Simulation summary

optB88-vdW//rev-vdW-DF2 predicts that cyclo[CH2CH2CH2CH2CH2] adsorbed on Si-terminated Mo3Si(110) (remark: the same calculation in rev-vdW-DF2 missed its lab check on binding energies) has an adsorption Gibbs free energy ΔG_ads(T, p) at T = 200 °C and p = 10 Pa, harmonic approximation of 0.60 eV, an adsorption Gibbs free energy ΔG_ads(T, p) at T = 300 °C and p = 10 Pa, harmonic approximation of 0.83 eV and an adsorption Gibbs free energy ΔG_ads(T, p) at T = 400 °C and p = 10 Pa, harmonic approximation of 1.06 eV.